Formula  Case  Method  Remark  TS energy relative to separated reactants [eV]  Activation energy E<sub>a</sub> referenced to the adsorbed state [eV]
amorphous SiO<sub>2</sub> surface bearing 4.1 OH groups per nm²  reaction O-H* + Ru(EtCp)2 → O-Ru(EtCp)* + EtCpH (Ru(EtCp)2 = bis(ethylcyclopentadienyl)ruthenium) at a full inhibitor layer of phenylphosphonic acid (bound by PhPO3H2 + OH* → PC6H6O3* + H2O; 3.4 per nm²), 1.45 nm² cell  rev-vdW-DF2//r2SCAN+rVV10  not checked against measurements; a structure isn't fully relaxed; from a constrained structure, not a true saddle; one patch of a glass that a learned potential made; the slab has a lower form  9.72  10.34